{"compound": "an adlayer of atomic Si on Si-terminated hexagonal MoSi2(10-11)", "system": "1.07 nm² cell", "method": "r²SCAN+rVV10//rev-vdW-DF2", "remark": "not checked against measurements", "adsorbate formation energy averaged over the layer, 15.0 nm⁻², with chemical potentials set by SiH4(g) and H2(g) [eV]": -0.01}
{"compound": "MnP-type RhSi(011) (axes b < a < c), Si-terminated, with an atomic Rh adlayer", "system": "1.58 nm² cell", "method": "optB88-vdW//rev-vdW-DF2", "remark": "not checked against measurements", "average formation energy per adsorbate with respect to solid Rh, 0.6 adsorbates/nm² [eV]": 0.65}
{"compound": "Ru(10-11) surface with a cyclopentadienyl adlayer", "system": "1.59 nm² cell", "method": "optB88-vdW//rev-vdW-DF2", "remark": "not checked against measurements; at best metastable in rev-vdW-DF2; a forced packing, past saturation", "adsorbate formation energy averaged over the layer, 5.0 nm⁻², with chemical potentials set by CH4(g) and H2(g) [eV]": 5.33}
{"compound": "layer of SiH3 adsorbed on the silicon/titanium-terminated (131) face of TiSi2 in the C54 structure (indexed with a < b < c)", "system": "1.11 nm² cell", "method": "r²SCAN+rVV10//rev-vdW-DF2", "remark": "not checked against measurements", "adsorbate formation energy averaged over the layer, 6.3 nm⁻², with chemical potentials set by SiH4(g) and H2(g) [eV]": -0.86, "adsorbate formation energy averaged over the layer, 8.1 nm⁻², with chemical potentials set by SiH4(g) and H2(g) [eV]": -0.48}
{"compound": "adlayer of RhCp on Rh(211)", "system": "1.07 nm² cell", "method": "r²SCAN+rVV10//rev-vdW-DF2", "remark": "not checked against measurements; at best metastable in rev-vdW-DF2; a forced packing, past saturation; the slab's lower magnetic state isn't used", "E_f per adsorbate at 4.7 nm⁻² (average, referenced to Rh(s), CH4(g) and H2(g)) [eV]": 5.96}
{"compound": "H/β-Mo2N(001) (atomic adlayer, Mo/N-terminated substrate)", "system": "1.08 nm² cell", "method": "r²SCAN+rVV10//rev-vdW-DF2", "remark": "not checked against measurements", "adsorbate formation energy averaged over the layer, 0.9 nm⁻², with the chemical potential set by H2(g) [eV]": -0.49, "adsorbate formation energy averaged over the layer, 3.7 nm⁻², with the chemical potential set by H2(g) [eV]": -0.47, "adsorbate formation energy averaged over the layer, 5.6 nm⁻², with the chemical potential set by H2(g) [eV]": -0.43, "adsorbate formation energy averaged over the layer, 7.4 nm⁻², with the chemical potential set by H2(g) [eV]": -0.44, "adsorbate formation energy averaged over the layer, 11.1 nm⁻², with the chemical potential set by H2(g) [eV]": -0.42, "adsorbate formation energy averaged over the layer, 13.0 nm⁻², with the chemical potential set by H2(g) [eV]": -0.36}
{"compound": "cyclopentadienyl on IrAl(110) with mixed Al–Ir termination", "system": "1.79 nm² cell", "method": "optB88-vdW//rev-vdW-DF2", "remark": "not checked against measurements; a forced packing, past saturation", "adsorbate formation energy averaged over the layer, 4.5 nm⁻², with chemical potentials set by CH4(g) and H2(g) [eV]": 5.53}
{"compound": "overlayer of CH3C on Si-terminated NiSi2(111)", "system": "1.15 nm² cell", "method": "r²SCAN+rVV10//rev-vdW-DF2", "remark": "not checked against measurements; lies above a mixture of thinner and denser layers in rev-vdW-DF2", "adsorbate formation energy averaged over the layer, 1.7 nm⁻², with chemical potentials set by CH4(g) and H2(g) [eV]": 2.80, "adsorbate formation energy averaged over the layer, 2.6 nm⁻², with chemical potentials set by CH4(g) and H2(g) [eV]": 2.71}